Calculated properties

formula; case; theory; remark; Bader charge of the reacting Ti atom at the transition state [e]; Bader charge of the reacting N atom at the transition state [e]; Bader charge of the reacting C atom at the transition state [e]; Bader charge of the reacting H atom at the transition state [e]
bare TiN(100); "reaction APTES → C9H22NO3Si* + H* (by C-H scission, with the H going to the surface's N; APTES = (3-aminopropyl)triethoxysilane), 1.16 nm² cell"; r2SCAN+rVV10; crowded by its periodic images; 1.84; -1.71; -0.31; 0.31